| Crystal | Symmetry | System | Functional | Remark | Result | measured |
|---|---|---|---|---|---|---|
| orthorhombic VRuCoNi | Pmmm, orthorhombic | in the unit cell of VRuCoPt | r2SCAN meta-GGA | doubtful | density of states within about 0.2 eV of the Fermi energy 0.616 states/eV per atom; Fermi-surface average of v_F 3.551 10⁵ m/s; spin polarisation in the vicinity of the Fermi level -49.51 %; polycrystalline shear modulus in the Voigt-Reuss-Hill approximation 92.34 GPa; Young's modulus E in the Hill approximation 228.9 GPa; largest atomic spin magnetic moment 1.832 Bohr magnetons | - |
| orthorhombic AsNS2Cl6 | Immm, orthorhombic | - | GW (G0W0@HSE06) | - | calculated energy band gap 3.90 eV | - |
| tetragonal Mg3BN3 | P4/mmm, tetragonal | +2% (001) biaxial strain, out-of-plane dimension fixed | r2SCAN meta-GGA | - | median optical transition energy 7.635 eV; strain-induced change in total energy 7.506 meV per atom; average in-plane stress (σ_xx + σ_yy)/2 (tensile > 0) 5.663 GPa | - |
| tetragonal Pb2TiSnO6 | P4/mmm, tetragonal | - | DD-r2SCANH | - | calculated energy band gap 3.20 eV | - |
| trigonal TaWV2S8 | P3m1, trigonal | - | r2SCAN+D3(BJ) | - | density of states within about 0.4 eV of the Fermi energy 0.268 states/eV per atom; spin polarisation in the vicinity of the Fermi level -32.08 %; polycrystalline shear modulus in the Voigt-Reuss-Hill approximation 34.16 GPa; Young's modulus E in the Hill approximation 84.77 GPa; C11 206.8 GPa; C12 59.41 GPa | - |
| Mg2TiO4 | Imma | -0.8% biaxial strain in the (010) plane | r2SCAN meta-GGA | - | electron effective mass 1.70 m_e | - |
| rhombohedral Mo3Ir2Cu3 | R32, rhombohedral | - | PBEsol+DMFT | - | maximum PM-phase persistent d-shell moment 0.119 Bohr magnetons; maximum instantaneous local moment of a d shell 1.774 Bohr magnetons; ratio of the quasiparticle effective mass to the band mass 1.087 | - |
| C26H26Br2N2Te3 | P-1 | - | HISS | - | calculated minimum direct band gap 1.452 eV | - |
| monoclinic ordered In0.6Al0.4As0.4Sb0.6 | Cm, monoclinic | -1% biaxial strain parallel to (001) | PET-OMAD-S (machine-learned potential) | - | atomic volume 29.3 Å³/atom | - |
| rhombohedral PbZnSSe | R3m, rhombohedral | pressure: 0.5 GPa | rev-vdW-DF2 | - | atomic volume 27.4 Å³/atom | - |
| tetragonal Zr4MoCo | I422, tetragonal | - | DFT (PBEsol) | - | density of states within about 0.2 eV of the Fermi energy 1.232 states/eV per atom | - |
| orthorhombic MnVCo3Ni3 | Amm2, orthorhombic | - | DFT (PBEsol) | - | ΔE_f -0.11 eV atom⁻¹ | - |
| KPF6 | R-3 | - | r2SCAN meta-GGA | - | calculated energy band gap 8.60 eV | - |
| 2H-BaNiO3 | - | +2% biaxial strain parallel to (0001) | HSE06 hybrid DFT | - | a 5.757 Å; c lattice constant 4.757 Å; density 5.936 g/cm³; average distance from each atom to its closest neighbor 2.067 Å; shortest Ba–neighbor distance in the first coordination shell 2.887 Å; longest center-to-vertex distance in the Ba coordination polyhedron 3.039 Å | unstrained BaNiO3 (hexagonal, P63/mmc): a = 5.629, c = 4.811 Å |
| chalcopyrite MgSiP2 | - | under uniaxial strain of +1% in the [100] direction, other dimensions fixed | r2SCAN meta-GGA | - | hole effective mass (harmonic mean over directions) 0.368 m_e; median optical transition energy 4.984 eV; strain-induced change in total energy 0.820 meV per atom; longitudinal stress in uniaxial tension (+) or compression (−) 1.294 GPa | - |
| Ga4SnSb2Se | I-42m | - | HSE06 hybrid DFT | - | atomic volume 28.0 Å³/atom | - |
| ErTiSi | P4/nmm | +2.4% biaxial strain in the (110) plane | PBEsol+DMFT | - | maximum PM-phase persistent d-shell moment 0.290 Bohr magnetons; maximum instantaneous local moment of a d shell 1.655 Bohr magnetons; ratio of the quasiparticle effective mass to the band mass 1.199 | - |
| O3-NaScO2 | R-3m | +4.5% shear strain between [0001] and [1-100] | r2SCAN meta-GGA | - | calculated minimum direct band gap 5.199 eV | - |
| C14H14B2N2O12Pt | P-1 | - | DFT-LDA | - | calculated energy band gap 1.36 eV | - |
| hexagonal AuRhSe2 | P63/mmc, hexagonal | - | HSE06 hybrid DFT | - | calculated minimum direct band gap 1.638 eV | - |
| ZnNiN | P4/mmm | - | r2SCAN meta-GGA | - | Fermi-surface average of v_F 3.040 10⁵ m/s | - |
| monoclinic InCu3Se2 | C2/m, monoclinic | - | r2SCAN meta-GGA | doubtful: the gap is so narrow that the bands may be inverted | hole effective mass (harmonic mean over directions) 0.447 m_e | - |
| trigonal BaTlO6I | P312, trigonal | - | DFT (PBEsol) | - | electron effective mass 0.46 m_e | - |
| monoclinic Cu2HgGeSeTe3 | Cm, monoclinic | - | r2SCAN meta-GGA | - | a 8.609 Å; unit cell dimension b 8.628 Å; c lattice constant 7.248 Å; density 6.563 g/cm³; average distance from each atom to its closest neighbor 2.520 Å; conventional unit-cell parameter β 125.9 degrees | - |
| orthorhombic RuPtNi4Si6 | Pmm2, orthorhombic | - | DFT (PBEsol) | - | ΔE_f -0.57 eV atom⁻¹ | - |
| trigonal Nb2Ru7Co | P3m1, trigonal | - | HSEsol | doubtful | atomic volume 13.8 Å³/atom | - |
| AgCuCl6 | R-3 | - | r2SCAN meta-GGA | - | atomic volume 22.3 Å³/atom | - |
| cubic CuInSn | F-43m, cubic | - | PET-MAD-S 1.6 (machine-learned potential) | - | K_0 64 GPa | - |
| Mg4ZnTe5 | R3m | - | DFT (PBEsol) | - | atomic volume 32.3 Å³/atom | - |
| orthorhombic Ba3Ga2Ge2 | Immm, orthorhombic | - | DFT (PBEsol) | - | density 5.518 g/cm³; average distance from each atom to its closest neighbor 2.917 Å; a 4.282 Å; unit cell dimension b 4.978 Å; c lattice constant 19.67 Å; average distance from the Ga site to its 3 nearest neighbors 2.532 Å | - |
| tetragonal Co2WSi3 | P-4m2, tetragonal | - | MACE-MPA-0 (machine-learned potential) | - | polycrystalline shear modulus in the Voigt-Reuss-Hill approximation 75.75 GPa; Young's modulus E in the Hill approximation 201.3 GPa; C11 295.3 GPa; C12 108.9 GPa; C13 164.7 GPa; C33 313.6 GPa | - |
| tetragonal HfZrTiO6 | I4mm, tetragonal | - | DFT (PBEsol) | - | ΔE_f -3.32 eV atom⁻¹ | - |